DFT results

r2SCAN on r2SCAN+rVV10 geometries run on hydroxylated monoclinic HfO2(-111), with 2.3 terminal OH and 2.3 bridging OH per nm², surface Hf atom (bonded to 6 O, and to N of the adsorbate; 1.7 Å below the adsorbate-free surface's top heavy atom; one of 2 alike) beside the adsorbed product of the step O-Hf(NEtMe)3* → O-Hf(NEtMe)(NMeCHMe)* + HNEtMe (earlier: Hf(NEtMe)4 binds at O-H and loses NEtMe as HNEtMe), coverage 0.76 per nm² (remark: the product may have lower forms) finished: ground-state partial charge on Hf from Bader analysis = 2.63 e, peak-to-peak variation of the initial-state hafnium 4f7/2 shift among like atoms = 0.23 eV